Crystal	Space group	System	Theory	Remark	Result	measured
H_i near the o-Hf0.5Zr0.5O2(100)/a-SiO2 interface	-	4.1 Å into the orthorhombic Hf0.5Zr0.5O2 from interface 1, bonded to 1 O at charge +1, bonded to 1 Hf + 1 Zr at charge -1	HSE06 hybrid DFT	one site in one model	net magnetic moment (spin only) in charge state +1 0.00 Bohr magnetons; H–O bond length, the shortest bond of the H atom, in charge state +1 0.964 angstrom; IAO atomic charge of H for the defect in charge state +1 0.35 e	-
SiBrN(CH3)2* → SiN(CH3)2* + Br* on the Si-terminated (10-11) surface of hexagonal MoSi2	-	-	harmonic transition-state theory on rev-vdW-DF2	this method missed its lab check on barriers	log10(kf/s⁻¹) at 200 °C 8.0; log10(kf/s⁻¹) at 300 °C 8.9; log10(kf/s⁻¹) at 400 °C 9.5	-
amorphous In-Ga-Zn-O (In:Ga:Zn = 5:1:6)	-	In atom (bonded to 5 O at 2.09 to 2.20 Å), defect-free, melt-quenched sample 1	r2SCAN with semicore states	such values missed their lab check, which had only other elements; a learned potential made the glass	nuclear quadrupole interaction constant C_Q(¹¹⁵In) 405 MHz	-
orthorhombic iridium hexafluoride	Pnma, orthorhombic	-	optB88-vdW//rev-vdW-DF2	not checked against measurements; open d shells are described poorly without a U	E_form -1.59 eV per atom	formation enthalpy -580 kJ/mol (orthorhombic)
O_i in an m-ZrO2(010) stack with TiN(001) electrodes on both sides	-	4.1 angstrom beneath interface no. 1 within the electrode, 9.2×10¹³ per square centimetre	r2SCAN meta-GGA	one site in one model; the defect moves or rebonds away from this site; only metastable here; not checked against measurements	formation energy with the electron reservoir at the electrode Fermi level and O2 molecules as the atomic reservoir 1.49 eV	-
Ge–Ge bond scission by OH⁻ in water for the germanium model cluster GeH2(GeH3)–GeH3	-	extra explicit H2O: 3, etchant: 1 mol/L, pathway: direct, no adduct	ωB97M-V/C-PCM//B3LYP-D4	this method missed its lab check	ΔGRC relative to isolated reactants (T = 25 °C) 45.7 kJ/mol; free energy at 25 °C of the bond-cleaved intermediate with a new group on the centre, relative to the isolated reactants 79.4 kJ/mol; G(TS2) − G(separated reactants) for H transfer at 25 °C 101.6 kJ/mol; Gibbs free energy of the product complex relative to the separated reactants at 25 °C 39.8 kJ/mol	-
a-Ta3N5	-	one H2O molecule, lowest-energy interstitial site of one cell, centre 2.25 Å from the nearest pristine host atom, shortest contact with the host H···N 1.71 Å	PBE0-D3(BJ) on r2SCAN+rVV10 geometries	not checked against measurements; a learned potential made the glass; for the intact gas, which may also react with the glass	E_sol (vs. free gas, < 0 if bound) -0.50 eV	-
CsCl-type HfRh	-	at the r2SCAN equilibrium geometry	r2SCAN meta-GGA	the lattice has imaginary phonons at 295 K in one or more functionals	G/A (ballistic) across (001) 1.12 ×10¹⁵ S/m²; G/A (ballistic) across (110) 1.21 ×10¹⁵ S/m²; G/A (ballistic) across (111) 1.26 ×10¹⁵ S/m²	-